Calculated properties

## an intermediate of the gas-phase reaction HfCpCl3 + Si(NH2)4 → Hf(NH2)Cl3 + Si(NH2)3(cyclo[CHCHCHCHCH]), singlet, with both the old and the new bonds; second reactant: a molecular model of an amino group; surface modeled: silicon nitride
r2SCAN-D4//ωB97X-D3(BJ) results
remark: not checked against measurements
ΔH(298 K) relative to separated reactants: 66.6 kJ/mol

## reactant complex of the gas-phase oxidative addition Ir(hfac)(CO) + NH3 → IrH(hfac)(NH2)(CO), singlet; hfac: hexafluoroacetylacetonate
ωB97M-V//ωB97X-D3(BJ) results
remark: not checked against measurements
ΔH(298 K) relative to separated reactants: -215.6 kJ/mol

## encounter complex of RhCl(CO)₂ and SiH₂Cl₂ en route to the oxidative-addition product Rh(SiH₂Cl)Cl₂(CO)₂ in the gas phase, calculated as a singlet
ωB97M-V//ωB97X-D3(BJ) results
remark: not checked against measurements
ΔH(298 K) relative to separated reactants: -81.4 kJ/mol

## pre-reactive complex in the gas-phase reaction of MoOCl₄ with SiF(OH)(OSiH₃)₂ to form MoO(OSiF(OSiH₃)₂)Cl₃ and HCl, singlet; second reactant: a molecular model of a silanol beside a fluoride; surface modeled: silica
PW6B95-D3(BJ)//ωB97X-D3(BJ) results
remark: not checked against measurements
ΔH(298 K) relative to separated reactants: -69.6 kJ/mol

## reaction intermediate along the gas-phase insertion pathway from ZrF₄ and SiCl₂ to Zr(SiCl₂F)F₃, spin singlet, original and newly formed bonds coexisting
ωB97M-V//ωB97X-D3(BJ) results
remark: not checked against measurements
ΔH(298 K) relative to separated reactants: -97.6 kJ/mol

## product complex of the gas-phase reaction Hf(N(CH3)2)4 + Si(OH)(NH2)3 → Hf(OSi(NH2)3)(N(CH3)2)3 + HN(CH3)2, singlet; second reactant: a molecular model of a silanol on nitride; surface modeled: silicon nitride
PBE0-D3(BJ)//ωB97X-D3(BJ) results
remark: not checked against measurements
ΔH(298 K) relative to separated reactants: -160.3 kJ/mol

## post-reactive complex for ZrCl₄ + AlI₃ → ZrCl₃I + AlClI₂ (ligand exchange, gas phase), calculated as a singlet
PBE0-D3(BJ)//ωB97X-D3(BJ) results
remark: not checked against measurements
ΔH(298 K) relative to separated reactants: -88.0 kJ/mol

## the reactant complex of the gas-phase ligand exchange NbF5 + SiH(CH3)3 → NbHF4 + SiF(CH3)3, singlet
r2SCAN-D4//ωB97X-D3(BJ) results
remark: not checked against measurements
ΔH(298 K) relative to separated reactants: -37.5 kJ/mol

## reactant complex of the gas-phase reaction Ru(dmbd)(CO)2 + Si(OH)(NH2)3 → RuH(OSi(NH2)3)(dmbd)(CO)2, singlet; second reactant: a molecular model of a silanol on nitride; surface modeled: silicon nitride; dmbd: 2,3-dimethylbutadiene
PBE0-D3(BJ)//ωB97X-D3(BJ) results
remark: not checked against measurements
ΔH(298 K) relative to separated reactants: -114.1 kJ/mol

## product complex of the gas-phase silylation Ni(CH2CHCH2)Cp + Si2H6 → Ni(SiH3)Cp + SiH3CH2CHCH2, calculated as a singlet
ωB97M-V//ωB97X-D3(BJ) results
remark: not checked against measurements
ΔH(298 K) relative to separated reactants: -68.5 kJ/mol

## the product complex of the gas-phase ligand exchange HfCl4 + Al(N(CH3)2)3 → Hf(N(CH3)2)Cl3 + Al(N(CH3)2)2Cl, singlet
PBE0-D3(BJ)//ωB97X-D3(BJ) results
remark: not checked against measurements
ΔH(298 K) relative to separated reactants: -194.0 kJ/mol

## product complex of the gas-phase ligand exchange IrCp(CO)2 + Al(CH3)3 → Ir(CH3)(CO)2 + Al(CH3)2Cp, calculated as a singlet
ωB97M-V//ωB97X-D3(BJ) results
remark: not checked against measurements
ΔH(298 K) relative to separated reactants: -2.7 kJ/mol